Computed values

Q: What does PBE0-D3(BJ) give for gaseous HfBr (remark: spin-orbit coupling is treated only roughly)?
A: The r(Hf-Br) between the central atom and the ligand is 2.442 Å, the intrinsic atomic orbital charge on the central Hf is 0.30 e and the net Bader charge on the Hf center is 0.61 e.